Simulation summary

crystal & symmetry & case & theory & result \\
\hline
(100)-oriented triclinic TiCsSeS$_2$ surface & P$\bar{1}$, triclinic & 16.1 Å film & DFT-PBEsol & VBM depth below vacuum 5.08 eV \\
tetragonal CdLiPSe$_4$ & I$\bar{4}$, tetragonal & Pb incorporated on the Li sublattice (Pb$_{\mathrm{Li}}$), 1 in 5 & DFT-HSE06 & theoretical maximum bandgap in the neighbourhood of the Fermi energy 2.015 eV; theoretical electronic gap between occupied and empty levels 0.000 eV \\